{"formula": "TaW₃(010) slab", "sg": "No. 71", "case": "6.7 Å thick layer", "xc": "WC", "calculated VBM–CBM gap [eV]": 0.00}